We ran r²SCAN+rVV10 on CdCsTe₃Y (Cmcm) and found that its formation energy per atom is -1.31 eV atom⁻¹.
When CaCu₄La₃ (P4/mmm) is calculated with r2SCAN, the formation energy per atom is -0.10 eV atom⁻¹.